chlorine-terminated silicon (100) in the 2×1 reconstruction (one Cl at each end of every dimer), one impact of a neutral 50 eV Ar atom, incident along the normal, aimed at a point 0.1 Å from the highest atom, which is Cl, on a line that passes 0.10 Å from Cl 1.9 Å above the top and 0.67 Å from Si at the top, slab at 0 K, at the moment of the greatest force on the projectile by r2SCAN meta-GGA (remark: not checked against measurements; one trajectory, not a mean) -> potential energy (relative to the slab at rest and the projectile far away) 26.52 eV